Calculated properties

compound, symmetry, system, method, result
CrW3C2N2, #42, -, GGA-PBEsol, lowest zone-centre optic mode frequency (negative when imaginary) 161.9 cm-1
Ge3ZrSn2O9, P-3m1, -, GGA-PBE, lowest zone-centre optic mode frequency (negative when imaginary) -231.2 cm-1
Si, #206, -, PET-OMAD-S (machine-learned potential), lowest zone-centre optic mode frequency (negative when imaginary) 112.7 cm-1
ilmenite-type CaSnO3, -, "under uniaxial strain of +1% in the [0001] direction, other dimensions fixed", GGA-PBEsol, lowest zone-centre optic mode frequency (negative when imaginary) 150.1 cm-1; mean high-frequency relative permittivity 3.882; long-wavelength refractive index n∞ averaged over polarisation directions 1.970; linear birefringence (e-ray index minus o-ray index) -0.090
NiRhZnSi, F-43m, at 6 GPa, GGA-PBE, lowest zone-centre optic mode frequency (negative when imaginary) 160.7 cm-1
Pb4SSeTe2, #25, -, GFN1-xTB (tight binding), lowest zone-centre optic mode frequency (negative when imaginary) -155.9 cm-1
TiNb2N3, #12, -, GGA-PBE, lowest zone-centre optic mode frequency (negative when imaginary) -103.3 cm-1
Cd2HgS2Se, P3m1, +0.8% biaxial strain in the (0001) plane, r²SCAN, lowest zone-centre optic mode frequency (negative when imaginary) 23.34 cm-1